With r2SCAN meta-GGA, we obtain for cubic IrSbTh [F-43m] a shear modulus of 43 GPa and a Young's modulus of 116 GPa.

Calculations on cubic LuO₆Sc₃ [Ia-3] with PBE0 yield a calculated band gap of 6.27 eV.